[PET-OMat-S (machine-learned potential)] cubic ZrPdCuIn (F-43m): E_f = -0.48 eV per atom
[PET-OMat-S (machine-learned potential)] Gd3MgCd12 (P-6m2): E_f = -0.22 eV per atom
[PBEsol] DySH (P-6m2): E_f = -1.56 eV per atom
[r2SCAN] Sn3Hg3Se2Te4 (Cm): E_f = -0.20 eV per atom
[PET-OMat-S (machine-learned potential)] orthorhombic CaNi₂Pd₂Pb₆ (Amm2): E_f = -0.12 eV per atom
[r2SCAN] tetragonal ScFe₂CoC (P4/mmm): E_f = -0.05 eV per atom
[r2SCAN+rVV10] orthorhombic ordered Ti₃Te₀.₅S₀.₅ (Amm2), Amm2 order with 67% unlike pairs: E_f = -0.65 eV per atom
[r2SCAN] hexagonal V₂GaGe (P6₃/mmc): E_f = 0.08 eV per atom